Computed values

The recoil ejection of WO from the surface of bare (001)-oriented monoclinic WO₃ surface (kick along the outward normal to the group WO as a whole, which has 5 W-O bonds to the surface and whose W lies 1.65 Å below the highest atom, 1.08 nm² cell at 0 K) was studied in r2SCAN molecular dynamics (remark: not checked against measurements; may be off, as the trajectory didn't conserve energy well), where its estimated outward kinetic energy Ek retained by WO₃ after ejection by a recoil of 13.67 eV equals 0.83 eV.